Calculated properties

Calculations on Ag<sub>2</sub>Cs<sub>3</sub>NaSi<sub>3</sub>Te<sub>9</sub> (P2<sub>1</sub>3) with DFT-HSE06 yield a calculated lowest direct bandgap of 2.30 eV.

With r2SCANh, we obtain for N<sub>2</sub>SrTh (R-3m) a calculated lowest direct bandgap of 1.84 eV, a D<sub>calc</sub> of 7.92 g/cm3 and an energy relative to competing phases of -182 meV atom⁻¹.